When orthorhombic Ga₂InNSb₂ (space group Imm2) is calculated with PET-MAD-S 1.6 (machine-learned potential), the shear modulus (Hill average) is 33.33 GPa, the Young's modulus (Hill average) is 85.16 GPa, the Poisson's ratio (Hill average) is 0.277, the longitudinal speed of sound in a polycrystal is 4.234 km/s, the transverse speed of sound in a polycrystal is 2.350 km/s and the elastic Debye temperature is 272.2 K.
When monoclinic CdHgTeSe (space group Cm) (on the lattice of MgHgTeSe) is calculated with DFT (r2SCAN) (remark: without LO-TO splitting), the highest zone-center phonon frequency is 187 cm⁻¹.
We ran DFT-PBEsol on orthorhombic GaAl₂PBi₂ (space group Imm2) and found that its lowest optical phonon at the zone centre (negative if imaginary) is 37.76 cm⁻¹.
We ran rVV10 on NbAgRu (space group P63/mmc) and found that its volume is 16.9 Å³ per atom.
When trigonal YScCu₂O₄ (yttrium scandium copper oxide) (space group P3̄m1) is calculated with DFT (r2SCAN), the volume is 14.0 Å³ per atom.
When tetragonal intermetallic CoCuAl (space group P4/nmm) is calculated with DFT-PBEsol, the net magnetic moment is 0.41 μB per atom.
When rhombohedral Lu₄SiGe₃O₁₄ (space group R3̄m) is calculated with DFT-PBEsol, the theoretical smallest direct gap is 3.843 eV.
We ran rVV10 on trigonal Sn₂WMoSe₈ (tin tungsten molybdenum selenide) (space group P3m1) (on the lattice of Sn2WMoS8) and found that its lowest optical phonon at the zone centre (negative if imaginary) is 17.41 cm⁻¹.
When trigonal intermetallic CuAu₂NiIn (space group P3m1) is calculated with DFT (r2SCAN), the lowest optical phonon at the zone centre (negative if imaginary) is 67.48 cm⁻¹.
When LaCu2Si (space group R-3m) is calculated with hybrid DFT (HSE06), the density of states within about 0.2 eV of the Fermi level is 0.505 states/eV per atom, the mean Fermi velocity is 5.373 10⁵ m/s, the shear modulus (Hill average) is 41.48 GPa, the Young's modulus (Hill average) is 107.5 GPa, the elastic constant C11 is 178.2 GPa and the elastic constant C12 is 57.49 GPa.
We ran DFT (r2SCAN) on hexagonal zinc telluride (space group P6₃mc) (+2.4% biaxial strain in the (10-10) plane) and found that its lowest optical phonon at the zone centre (negative if imaginary) is 44.58 cm⁻¹, its mean electronic relative permittivity is 7.727 and its long-wavelength refractive index (mean over directions) is 2.780. Measurements on unstrained ZnTe (sphalerite, F-43m) find an electronic permittivity of 7.28. Measurements on unstrained ZnTe (zincblende, F-43m) find a refractive index of 3.06 (single crystal, at 589 nm, 298 K).
We ran vdW-DF3-opt2 on monoclinic Cu₂Ga₂SeSTe₂ (space group C2) (remark: doubtful: the gap is so narrow that the bands may be crossed or inverted) and found that its theoretical band gap is 0.11 eV.